r²SCAN run on PtAlSi [Cmce], (201) face finished: surface formation energy = 1.54 J m⁻²